Calculated properties

Compound  Symmetry  Functional  Result
tetragonal CdCeAsO  P4/nmm, tetragonal  r²SCAN  EFG tensor eigenvalue Vzz for O 0.31 ×10²¹ V/m²; EFG asymmetry parameter η at the O site 0.22; magnitude of e²qQ/h at the O site 0.192 MHz; highest ν_NQR(O) 0.057 MHz
orthorhombic La3CO2  Fddd, orthorhombic  r²SCAN  reflectance (λ = 450 nm) 16 %; reflectance (λ = 550 nm) 21 %; reflectance (λ = 633 nm) 23 %; reflectance (λ = 650 nm) 23 %
monoclinic YCeK2Te4  P2/m, monoclinic  r2SCAN+rVV10  electron effective mass 12.00 m_0
monoclinic C12H19N3O4  Pc, monoclinic  r2SCAN+rVV10  E_f -0.27 eV per atom